DFT results

We ran PET-OMat-S (machine-learned potential) on a sheet of MoW2SeS5 (remark: doubtful: the cell and its end members may not have kept one structure) and found that its mixing energy relative to isostructural Mo3SeS5 and W3SeS5 sheets is 0.256 meV per atom.